DFT results

* C24H18Cl4Mn2N12 (P-1): r2SCAN+rVV10 electron DOS effective mass 14 m₀, effective density of states at the conduction band edge at room temperature 1.3e+21 cm⁻³, CB1–CB2 separation within the CBM spin channel 0.00 eV, valence-band hole effective mass 31 m₀, valence-band density-of-states effective mass 11 m₀, hole effective density of states (Nv) at room temperature 9.8e+20 cm⁻³
* Sr2GeO4 (P21/m): r2SCAN meta-GGA electron DOS effective mass 0.44 m₀, effective density of states at the conduction band edge at room temperature 7.2e+18 cm⁻³, E_CB2 − E_CB1 2.00 eV, valence-band hole effective mass 3.0 m₀, valence-band density-of-states effective mass 6.2 m₀, hole effective density of states (Nv) at room temperature 3.9e+20 cm⁻³